We ran GGA-PBE on Mo₂WB₃ [Cmcm] and found that its modulus of elasticity in shear is 192 GPa and its modulus of elasticity in tension is 479 GPa.

When PdCs₂Se₄ [Pmna] is calculated with r2SCAN+rVV10, the volume is 33.5 A^3/atom.

We ran a fit to the RPA's screening (on r2SCAN's bands) on HgRb₂SiS₄ [I4̄2m] and found that its inverse screening radius is 1.23 Å⁻¹.

We ran GGA-PBE on Mo₂TiN₃ [P3̄m1] and found that its formation energy from the elements is -0.65 eV/atom.

When PbPoS3 [Pnma] is calculated with HSE, the theoretical Eg (direct) is 1.38 eV.

When In₂Rh₃Li₃ [I4̄2d] (non-spin-polarized) is calculated with r²SCAN, the volume is 15.0 A^3/atom.

We ran HSE on Ca2BeP2 [I-42d] and found that its theoretical VBM–CBM gap is 1.38 eV.

When EuSbSiO₆ [P312] is calculated with r²SCAN, the theoretical Eg (direct) is 0.62 eV.

We ran r2SCAN+D4 on As₂TeSe₂ [P1] and found that its density ρ is 4.75 g/cm3 and its E_compound − E_competing phases is 49 meV atom⁻¹.

We ran r2SCAN+U on Y3UO6 [R-3] (remark: the magnetic order is undecided) and found that its largest atomic magnetic moment is 2.37 μ_B, its magnetization is 0.22 T, its magnitude of the spin polarisation of the Fermi-level density of states is 90 % and its energetic preference for ferromagnetism over the lowest-lying alternative ordering is 1 meV per magnetic atom.

When CaPtSn [Pnma] is calculated with GGA-PBE, the density ρ is 8.56 g/cm3, the E_compound − E_competing phases is -75 meV atom⁻¹, the cohesive energy of the solid is 4.45 eV/atom and the density of states at the Fermi level is 0.41 per eV per atom.

We ran r2SCAN+U on V₄KO₅ [P1] and found that its largest atomic magnetic moment is 2.21 μ_B, its magnetization is 0.00 T and its energetic preference for ferromagnetism over the lowest-lying alternative ordering is -199 meV per magnetic atom.